First-principles data

Crystal & System & Functional & Remark & ΔEIS relative to a lone neutral dangling bond, H2 gas and a hole at Ev of Si [eV] \\
\hline
Si3≡Si• dangling bond near the SiO2/Si(001) interface, model 3 & 0.8 Å into the Si from interface 2, total charge +1, reaction: Si-H + H on an anion → bare Si + H2 & HISS & one path at one site in one model; the H2 is bound to the site; the reactants have a lower arrangement; the same calculation in HSE06 missed its lab check & -0.11 \\